DFT results

We ran GGA-PBEsol on orthorhombic dicobalt nitride (space group Pnnm, No. 58) (remark: without LO-TO splitting) and found that its highest optical phonon frequency at Γ is 632 cm⁻¹.
When monoclinic C4 Ge3 Si1 (space group Pm, No. 6) is calculated with GFN1-xTB (tight binding) (remark: doubtful: it relaxed to a cell whose proportions differ from the given one's by over 8%; without LO-TO splitting), the highest optical phonon frequency at Γ is 1184 cm⁻¹.
When Sn5Ge2Si3 (space group R3m) (at 2 GPa) is calculated with PET-MAD-S 1.6 (machine-learned potential) (remark: without LO-TO splitting), the highest optical phonon frequency at Γ is 400 cm⁻¹.
When rhombohedral Cd1 H6 Pt1 (space group R-3, No. 148) is calculated with HSE (remark: without LO-TO splitting), the highest optical phonon frequency at Γ is 2205 cm⁻¹.
We ran r²SCAN on trigonal Ag1 Cd1 La1 P2 (space group P3m1, No. 156) (remark: without LO-TO splitting) and found that its highest optical phonon frequency at Γ is 281 cm⁻¹.
We ran LDA on orthorhombic S1 Se1 Sn1 Sr1 (space group Pmm2, No. 25) (remark: without LO-TO splitting) and found that its highest optical phonon frequency at Γ is 226 cm⁻¹.
We ran PET-MAD-S 1.6 (machine-learned potential) on orthorhombic Cu2 Hf1 Rb2 S4 (space group C222, No. 21) (uniaxial strain ε = +3% along [001]) (remark: without LO-TO splitting) and found that its highest optical phonon frequency at Γ is 386 cm⁻¹.
We ran GGA-PBEsol on rhombohedral La1 Nb1 O6 Sr2 (space group R-3, No. 148) (remark: without LO-TO splitting) and found that its highest optical phonon frequency at Γ is 746 cm⁻¹.
We ran GGA-PBEsol on cubic Ba4 O3 (space group P-43m, No. 215) (remark: without LO-TO splitting) and found that its highest optical phonon frequency at Γ is 333 cm⁻¹.
We ran GGA-PBEsol on rhombohedral Al4 Ge2 La1 Ni1 (space group R-3m, No. 166) (remark: without LO-TO splitting) and found that its highest optical phonon frequency at Γ is 329 cm⁻¹.
We ran PET-OMat-S (machine-learned potential) on β-NiMn (+4.5% [001] uniaxial strain, lateral dimensions fixed) (remark: without LO-TO splitting) and found that its highest optical phonon frequency at Γ is 226 cm⁻¹.
When orthorhombic Cu1 Ru1 Zr4 (space group Cmmm, No. 65) is calculated with GGA-PBEsol (remark: without LO-TO splitting), the highest optical phonon frequency at Γ is 227 cm⁻¹.
We ran LDA on orthorhombic Cd1 Cu2 Ge1 S2 Se2 (space group Fmm2, No. 42) (remark: without LO-TO splitting) and found that its highest optical phonon frequency at Γ is 339 cm⁻¹.
When MgZnHg4Se4Te2 (space group Cm) (at 8 GPa) is calculated with GGA-PBEsol (remark: without LO-TO splitting), the highest optical phonon frequency at Γ is 354 cm⁻¹.
We ran r²SCAN on Al2GeS (space group I-42d) (-0.5% biaxial strain in the (110) plane) (remark: without LO-TO splitting) and found that its highest optical phonon frequency at Γ is 402 cm⁻¹.
When half-Heusler VNiSb (pressure: 2.5 GPa) is calculated with HSE (remark: without LO-TO splitting), the highest optical phonon frequency at Γ is 213 cm⁻¹.
When rhombohedral K1 Nb1 O6 Sc2 (space group R3, No. 146) is calculated with GGA-PBEsol (remark: without LO-TO splitting), the highest optical phonon frequency at Γ is 718 cm⁻¹.
We ran GGA-PBEsol on tetragonal C3 Mo1 Si2 (space group I-4m2, No. 119) (remark: without LO-TO splitting) and found that its highest optical phonon frequency at Γ is 782 cm⁻¹.
We ran PET-MAD-S 1.6 (machine-learned potential) on rhombohedral As1 B4 N2 P1 (space group R3m, No. 160) (remark: without LO-TO splitting) and found that its highest optical phonon frequency at Γ is 1116 cm⁻¹.
We ran r2SCAN+D4 on orthorhombic Ag1 As1 Cs2 (space group Cmcm, No. 63) (+3% biaxial strain parallel to (001)) (remark: without LO-TO splitting) and found that its highest optical phonon frequency at Γ is 211 cm⁻¹.
We ran PBEsol0 on Rb3BAs2 (space group C2/c) (at 1.5 GPa) (remark: without LO-TO splitting) and found that its highest optical phonon frequency at Γ is 1027 cm⁻¹.
We ran HSE on trigonal Nb1 O9 Sn2 Sr3 (space group P-3m1, No. 164) (remark: doubtful: the run may have ended in a false, metastable or unconverged electronic or spin state; without LO-TO splitting) and found that its highest optical phonon frequency at Γ is 803 cm⁻¹.
We ran HSE on orthorhombic Al4 Pt1 Rh3 (space group Pmmm, No. 47) (remark: without LO-TO splitting) and found that its highest optical phonon frequency at Γ is 337 cm⁻¹.
When ScAgNiSn (space group F-43m) is calculated with HSE (remark: without LO-TO splitting), the highest optical phonon frequency at Γ is 216 cm⁻¹.
When tetragonal As2 Ni1 Pd1 Zn2 (space group P-4m2, No. 115) (uniaxial strain ε = -1.5% along [100]) is calculated with PET-OMat-S (machine-learned potential) (remark: without LO-TO splitting), the highest optical phonon frequency at Γ is 222 cm⁻¹.
When monoclinic Cl4 F2 Ge1 Rb2 (space group C2/m, No. 12) is calculated with PET-MAD-S 1.6 (machine-learned potential) (remark: without LO-TO splitting), the highest optical phonon frequency at Γ is 586 cm⁻¹.
When KBrCl2 (space group R-3m) is calculated with HSE (remark: without LO-TO splitting), the highest optical phonon frequency at Γ is 284 cm⁻¹.
We ran GGA-PBEsol on rhombohedral Be2 Cd2 Hg1 S5 (space group R3m, No. 160) (remark: without LO-TO splitting) and found that its highest optical phonon frequency at Γ is 624 cm⁻¹.
We ran GGA-PBEsol on CsNaLi2Sn2S4 (space group Cm) (remark: without LO-TO splitting) and found that its highest optical phonon frequency at Γ is 460 cm⁻¹.
We ran GGA-PBEsol on orthorhombic Ge2 Si1 Sn3 (space group Imm2, No. 44) (remark: without LO-TO splitting) and found that its highest optical phonon frequency at Γ is 365 cm⁻¹.
We ran HSE on Heusler Co2FeSn (remark: without LO-TO splitting) and found that its highest optical phonon frequency at Γ is 226 cm⁻¹.
We ran GGA-PBEsol on HfIrCu (space group Cmcm) (remark: without LO-TO splitting) and found that its highest optical phonon frequency at Γ is 240 cm⁻¹.